Simulation summary

- MoS4Ta (P-6m2), +1% biaxial strain in the (0001) plane: PBE+D3(BJ) wavenumber of the lowest-lying optical phonon at the Brillouin zone centre (negative if imaginary) 26.36 cm^-1
- LaCuO3 (Pm-3m), started as P4/mmm: WC DOS within ~0.2 eV of EF 0.226 states/eV per atom
- AlLa2LuO6 (Pm): SevenNet-0 (machine-learned potential) (remark: without LO-TO splitting) highest phonon wavenumber at q = 0 (without LO–TO splitting) 697 cm^-1
- hcp Ni (P63/mmc), +3% biaxial strain in the (0001) plane, other dimensions held: DFT (PBEsol) average nearest-neighbour interatomic distance 2.479 Å, shortest Ni–neighbor distance in the first coordination shell 2.479 Å, distance from Ni to its farthest first-shell neighbor 2.520 Å
- N2WZr (P4/mmm): DFT-LDA DOS within ~0.2 eV of EF 0.512 states/eV per atom
- B1 yttrium arsenide: DFT-LDA formation energy per atom -1.7 eV atom⁻¹; vs measured: formation enthalpy = -77.4 kcal/mol (NaCl structure)
- LaZn (Pm-3m): PET-OMat-S (machine-learned potential) Hill shear modulus 17.70 GPa, polycrystalline Young's modulus (Hill) 46.80 GPa, C11 52.81 GPa, C12 39.16 GPa, C44 32.80 GPa, νH 0.322
- AlInO3 (P63/mmc): r²SCAN+rVV10 electron effective mass m* 0.29 mₑ